| formula | symmetry | system | method | largest screened d-shell local moment in the paramagnetic phase [Bohr magnetons] | largest instantaneous d-shell moment m_inst [Bohr magnetons] | quasiparticle mass renormalization |
|---|---|---|---|---|---|---|
| tetragonal Y2CuO4 | I4/mmm, #139 | same cell size and shape as Ce2CuO4 | PBEsol+DMFT | 0.256 | 0.798 | 2.160 |